Sr2Pt3Cu [R-3m] | r²SCAN | interband contribution to ε_2 at 0.5 eV: 26 | interband contribution to ε_2 at 0.75 eV: 24 | interband contribution to ε_2 at 1 eV: 31 | interband contribution to ε_2 at 1.25 eV: 30 | interband contribution to ε_2 at 1.5 eV: 23 | interband contribution to ε_2 at 2 eV: 21
SrPtGa4 [Cmcm] | r²SCAN | interband contribution to ε_2 at 0.5 eV: 99 | interband contribution to ε_2 at 0.75 eV: 69 | interband contribution to ε_2 at 1 eV: 38 | interband contribution to ε_2 at 1.25 eV: 35 | interband contribution to ε_2 at 1.5 eV: 34 | interband contribution to ε_2 at 2 eV: 22
Y3IrAgAuIn3 [P-6] | r²SCAN | interband contribution to ε_2 at 0.5 eV: 31 | interband contribution to ε_2 at 0.75 eV: 29 | interband contribution to ε_2 at 1 eV: 29 | interband contribution to ε_2 at 1.25 eV: 30 | interband contribution to ε_2 at 1.5 eV: 30 | interband contribution to ε_2 at 2 eV: 20
Ag3Au2Zn9 [C2/m] | r²SCAN | interband contribution to ε_2 at 0.5 eV: 91 | interband contribution to ε_2 at 0.75 eV: 68 | interband contribution to ε_2 at 1 eV: 54 | interband contribution to ε_2 at 1.25 eV: 43 | interband contribution to ε_2 at 1.5 eV: 30 | interband contribution to ε_2 at 2 eV: 20
W2Rh9Cu [P4/mmm] | r²SCAN | interband contribution to ε_2 at 3 eV: 27 | interband contribution to ε_2 at 5 eV: 7.0
Hf6NbSn2 [P-62m] | r²SCAN | interband contribution to ε_2 at 3 eV: 14 | interband contribution to ε_2 at 5 eV: 10
Nb4SiBi2 [I4/mcm] | r²SCAN | interband contribution to ε_2 at 3 eV: 19 | interband contribution to ε_2 at 5 eV: 13
Ta2VMn [P4/mmm] | r²SCAN | interband contribution to ε_2 at 0.5 eV: 84 | interband contribution to ε_2 at 0.75 eV: 48 | interband contribution to ε_2 at 1 eV: 37 | interband contribution to ε_2 at 1.25 eV: 32 | interband contribution to ε_2 at 1.5 eV: 24 | interband contribution to ε_2 at 2 eV: 24
MoPd2Au [R-3m] | r²SCAN | interband contribution to ε_2 at 3 eV: 18 | interband contribution to ε_2 at 5 eV: 7.7
ZrPdIn2 [Cmcm] | r²SCAN | interband contribution to ε_2 at 3 eV: 14 | interband contribution to ε_2 at 5 eV: 9.6
SrCaGaSi [Amm2] | r²SCAN | interband contribution to ε_2 at 0.5 eV: 2.4 | interband contribution to ε_2 at 0.75 eV: 4.4 | interband contribution to ε_2 at 1 eV: 9.6 | interband contribution to ε_2 at 1.25 eV: 8.7 | interband contribution to ε_2 at 1.5 eV: 13 | interband contribution to ε_2 at 2 eV: 17
Ca2NiPdSn4 [Amm2] | r²SCAN | interband contribution to ε_2 at 0.5 eV: 34 | interband contribution to ε_2 at 0.75 eV: 30 | interband contribution to ε_2 at 1 eV: 18 | interband contribution to ε_2 at 1.25 eV: 19 | interband contribution to ε_2 at 1.5 eV: 18 | interband contribution to ε_2 at 2 eV: 18